[PBEsol on HSE06 geometries] diamond cubic Si in Fd-3m, Ge on Si's site next to a vacancy of Si, charge +1, spin 1/2, about Cs symmetry, nucleus: Si with 3 Si at 2.34 Å, with the most spin (remark: sensitive to the k-mesh): net spin on the atom (in its Voronoi cell) = 0.391 electrons